compound	symmetry	theory	convex hull distance ΔE_hull [meV per atom]	E_coh per atom [eV per atom]	theoretical density [g/cm^3]	formation energy E_f calculated with spin–orbit coupling (SOC) [eV per atom]
thallium strontium fluoride (TlSrF5)	C2/c	DFT-r2SCAN	0.0	4.18	6.85	-2.983